DFT results

According to DD-PBE0 on HSE06 geometries, Sb_N in w-AlN (charge -1, spin 1/2, about Cs symmetry, nucleus: Al with 4 N at 1.86 to 1.90 Å, 4.92 Å from the atom with the most spin, mean of 2 alike) (remark: the sign means little, as η is near 1) has a ²⁷Al nuclear quadrupole coupling constant (NQCC) of -2.41 MHz.

At the r2SCAN on HSE06 geometries level, Cd on Al's site in alpha-Al2O3 [R-3c] (charge +1, spin 1, about C3 symmetry, nucleus: Al with 6 O at 1.82 to 1.96 Å, 1.9 Å from the atom with the most spin, mean of 3 alike) shows a ²⁷Al nuclear quadrupole coupling constant (NQCC) of -2.66 MHz and an atomic spin population (Voronoi partitioning) of -0.004 electrons.